Computed values

formula  case  method  remark  result
amorphous indium-gallium oxide (2:1 In:Ga)  In atom (neighbours O at 2.09, 2.12, 2.13, 2.18 and 2.21 Å; nearest metal Ga at 3.02 Å), quenched structure 7, no defects  r2SCAN ΔSCF  not checked against measurements; a learned potential made the glass  ΔBE(In 3d) relative to the In mean in the defect-free film 0.14 eV
a-InGaZnO (In:Ga:Zn = 2:3:1)  nearest metal to an H on metal at interstitial H (charge -1)  LAK ΔSCF on r2SCAN geometries  not checked against measurements; a learned potential made the glass; without the cell's charged background, about 0.2 eV higher per unit of positive charge; some sites aren't minima in HSE06; some sites include a lasting rearrangement of the glass; most sites probably have a lower form  mean In 3d core-level binding-energy shift over 11 In sites (relative to the In mean in the defect-free film) -0.09 eV; minimum In 3d core-level binding-energy shift over 11 In sites (relative to the In mean in the defect-free film) -0.59 eV; shift in In 3d core-electron binding energy (ΔCEBE) from the In average of the film without defects, maximum of 11 indium sites 0.66 eV; In 3d core-level binding energy shift relative to the In average in the defect-free film, averaged over the 5 sites bonded to 4 O and 1 H -0.02 eV; In 3d core-level binding energy shift relative to the In average in the defect-free film, averaged over the 6 sites bonded to 5 O and 1 H -0.14 eV